Simulation summary

We ran r2SCAN on CoPd2Pt2 (space group I4/mmm) (remark: the magnetic order is undecided) and found that its magnetization M is 0.7 μB/atom. We ran r2SCAN on MnFeGe (space group #62) and found that its V/N is 13 A^3/atom. When AuO(IO3) (space group Cc) is calculated with PBE, the volumetric mass density is 5.18 g/cm^3, the formation energy with respect to competing phases is 74 meV/atom and the cohesive energy of the solid is 2.92 eV atom⁻¹. We ran r2SCAN+rVV10 on TlSe-type TlInS2 (space group #140) and found that its magnetization M is 0.0 μB/atom. We ran r2SCAN+rVV10 on LiGeP (space group #186) (remark: without LO-TO splitting) and found that its highest-frequency Γ mode without LO–TO splitting is 380 1/cm. When (C2HN3Cl2)(Cl2) (space group #2) is calculated with r2SCAN+D3, the volumetric mass density is 2.00 g/cm^3. We ran PBE on Sc3Cu2Be13 (space group P6/mmm) and found that its magnetization M is 0.0 μB/atom. When CaC2 (space group #71) is calculated with r2SCAN, the volumetric mass density is 2.11 g/cm^3 and the cohesive energy of the solid is 5.77 eV atom⁻¹. Experiment gives CaC2 (I4/mmm) a density of 2.22 g/cm³ (specific gravity).